According to r²SCAN+SOC, hexagonal Ba₂Cu₆P₃ in P6̄2m has a mean density of states in a window of roughly ±0.4 eV centred on E_F of 0.225 states/eV per atom.